First-principles data

Task: estimate the r²SCAN+rVV10 result for one H2 molecule in amorphous SiO2 of low density (at one cell's bottleneck, in a ring of 8 Si and 8 O atoms, centred 2.79 Å from the nearest atom of the undisturbed glass, closest contact H to O 2.58 Å) (remark: not checked against measurements; the glass is a bond-switching model).
Answer: overall permeation barrier along the optimal minimum-energy path (MEP) through the glass, referenced to the isolated gas species -0.05 eV, migration energy Em (deepest site to the peak of the lowest-barrier path across the glass) 0.07 eV and change in the permeation barrier due to zero-point motion 0.06 eV